According to DFT (r2SCAN), Fe at the Co position (Fe$_{Co}$) (9-fold site) in Y-Co-Zn compound Y$_6$Co$_2$Zn (space group No. 71) (1 in 8) (remark: doubtful) has a density of electronic states g(E) within roughly 0.4 eV on either side of the Fermi level of 0.908 states/eV per atom, a spin polarization near the Fermi level of -7.82 %, a total spin magnetic moment of the cell of 2.781 μB and a maximum site-projected spin moment of 2.385 μB.
At the GAM level, the Fe-Cr-Mo-Mn compound Fe$_6$Cr$_2$MoMn$_3$ (space group No. 71) (remark: doubtful) shows a computed energy gap of 0.00 eV.
At the DFT (PBEsol) level, the (1 1 0) surface of Sc-Zr-Ru-Co compound ScZrRuCo (space group No. 99) (6.7 Å film) (remark: doubtful) shows a maximum site-projected spin moment of 0.000 μB.
According to SevenNet-0 (machine-learned potential), alpha-iron(II) molybdate (space group C2/m) has a modulus of rigidity (Hill average) of 25.55 GPa, a Hill Young's modulus E$_H$ of 70.73 GPa and a ν$_{VRH}$ of 0.384.
At the DFT (r2SCAN) level, the neutral Se vacancy (V$_{Se}$) (site 1 of 3) in TaW$_3$S$_2$Se$_6$ (space group No. 25) (24-atom cell) shows a density of electronic states g(E) within roughly 0.4 eV on either side of the Fermi level of 0.355 states/eV per atom.
According to HISS+SOC, the (0 0 1) surface of tantalum iridium oxide TaIrO$_4$ (space group No. 12) (12.7 Å film) has an E$_{vac}$ − E$_{CBM}$ of 2.61 eV.
At the r2SCAN+rVV10+SOC level, Te at the S position (Te$_{S}$) in platinum silver sulfide Pt$_2$AgS$_4$ (space group No. 141) (1 in 16) shows a density of electronic states g(E) within roughly 0.4 eV on either side of the Fermi level of 0.500 states/eV per atom.
At the hybrid DFT (HSE06) level, the neutral Si vacancy (V$_{Si}$) (site 7 of 7) in Si$_7$C$_5$ (space group No. 6) (24-atom cell, C-rich) (remark: doubtful: it includes the strain energy of another functional's geometry) shows a formation energy E$_f$ of 1.66 eV.
At the PET-OMAD-S (machine-learned potential) level, the Pt-Pd-Ag-Au compound PtPd$_4$Ag$_2$Au$_2$ (space group No. 71) shows a v$_t$ (polycrystal) of 1.833 km/s and a Debye characteristic temperature from elastic data of 246.9 K.
At the vdW-DF-cx level, the Ca-Rh-Pt-Ga compound CaRhPtGa$_2$ (space group No. 129) (remark: doubtful: it includes the strain energy of another functional's geometry) shows a formation energy of -0.80 eV atom⁻¹.
At the r2SCAN+SOC level, Nb at the Co position (Nb$_{Co}$) in cobalt aluminum silicide Co$_2$AlSi$_2$ (space group No. 164) (1 in 12) shows a density of electronic states g(E) within roughly 0.4 eV on either side of the Fermi level of 0.291 states/eV per atom.
According to HISS, CsRb2IrO4 (space group I-4m2) (remark: doubtful) has a computed largest E$_g$ near the Fermi energy of 2.379 eV.
According to DFT (PBEsol), the calcium copper oxide CaCuO$_2$ (space group No. 65) has a cell volume per atom of 11.5 Å3/atom.
According to PET-OMat-S (machine-learned potential), the (0 0 1) surface of V-W-Mo compound V$_7$W$_2$Mo$_2$ (space group No. 12) (11.4 Å film) has an E$_{surf}$ of 2.86 J m⁻².
At the BEEF-vdW level, neutral antisite Nb on the Ni sublattice (Nb$_{Ni}$) in Nb-Ni compound Nb$_3$Ni (space group No. 223) (32-atom cell) shows a density of electronic states g(E) within roughly 0.4 eV on either side of the Fermi level of 1.105 states/eV per atom.
According to r2SCAN+rVV10, Al23RhO36 (space group Cm) has a computed largest E$_g$ near the Fermi energy of 2.982 eV and a computed occupied-unoccupied gap of 2.982 eV.
According to optB88-vdW, the (001) surface of Y2Al (space group Pnma) (14.1 Å film) has a work function φ of 2.97 eV.
According to vdW-DF2, the Ni-Cu compound NiCu (space group No. 62) has a computed energy gap of 0.00 eV.
According to hybrid DFT (HSE06), Cl substituting for Te (site 2 of 3) in a sheet of Bi2Te3 (1 in 18) has a computed largest E$_g$ near the Fermi energy of 1.415 eV and a computed occupied-unoccupied gap of 0.000 eV.
According to DFT (PBEsol), the neutral Mo vacancy (V$_{Mo}$) (site 1 of 2) in hafnium niobium molybdenum nitride HfNbMo$_2$N$_4$ (space group No. 156) (32-atom cell, from the pure elements) has a formation energy E$_f$ of -0.53 eV.
At the hybrid DFT (HSE06) level, the neutral Al vacancy (V$_{Al}$) (site 4 of 7) in Al$_7$P$_4$As$_3$ (space group No. 8) (42-atom cell) shows a computed largest E$_g$ near the Fermi energy of 1.058 eV, a computed occupied-unoccupied gap of 0.571 eV, a total spin magnetic moment of the cell of 3 μB and a maximum site-projected spin moment of 0.386 μB.
According to DD-RSH-CAM, the neutral O vacancy (V$_{O}$) in SrScPO (space group No. 26) (32-atom cell) has a computed occupied-unoccupied gap of 1.690 eV.
At the DFT (PBEsol) level, the hafnium molybdenum nitride HfMoN$_2$ (space group No. 187) shows a formation energy of -1.12 eV atom⁻¹.
According to DFT (r2SCAN), the neutral Mn vacancy (V$_{Mn}$) in manganese cobalt silicide MnCo$_2$Si (space group No. 123) (32-atom cell) has a density of electronic states g(E) within roughly 0.4 eV on either side of the Fermi level of 0.499 states/eV per atom, a total spin magnetic moment of the cell of 33.28 μB and a maximum site-projected spin moment of 3.129 μB.